First-principles data

[HSE06 ΔSCF on r²SCAN+rVV10 geometries] α-cristobalite SiO₂(101) with 4.9 Q³ silanols/nm², Zr atom (in C6H18N3O3Zr; bonded to 3 N, and to 2 O of the surface) of the adsorbed product of the step O-Zr(NMe2)3* + O3 → O-Zr(NMe2)2(NMeCH2-OOOH)* (earlier: Zr(NMe2)4 binds at O-H and loses NMe2 as HNMe2), coverage 0.61 per nm² (remark: not checked against measurements; the product may have lower forms; less sure for a transition metal in a compound): core-level Zr 3d5/2 binding-energy shift (relative to Zr bonded to 4 N in gaseous Zr(NMe2)4) = 1.25 eV
[r²SCAN on r²SCAN+rVV10 geometries] clean Mo(110) surface, Si atom (bonded to 2 H and 2 N, and to 4 Mo of the surface) of intact adsorbed SiH2(NEt2)2, coverage 0.65 per nm² (remark: at best metastable, as a reacted form is lower): Bader charge of Si (ground state) = 2.03 e, Bader charge of Si (with the core hole, counting its charge) = 1.23 e, adsorbate's gain of Bader electrons with the core hole (which overstates the charge transfer) = 0.92
[GGA-PBEsol] InGaZnO₄ (amorphous, surface OH: 6.9 nm⁻²), band of the rock of CH3 bonded to C (the 2nd highest in wavenumber of 4 such; one mode per cell) at the reacting site before the step O-AlMe(OiPr)* + H2O → O-Al(OH)(OiPr)* + CH4 (earlier: AlMe2(OiPr) monomer binds at O-H and loses Me as CH4), 1.2 nm² cell (remark: not checked against measurements; one small patch, and a learned potential made the glass; rough, from few k-points): infrared intensity (per cell, summed over both in-plane directions) = 44 km/mol
[RPBE on r²SCAN geometries] molybdenum phosphide (MoP) (space group P6̄m2), solute Cd atoms, rich limits set by the pure elements or spontaneous vacancies, ignoring other compounds (remark: not checked against measurements): equilibrium activation energy of diffusion as an interstitial, from its most stable site (Mo-rich) = 6.39 eV, equilibrium activation energy of diffusion as an interstitial, from its most stable site (P-rich) = 6.58 eV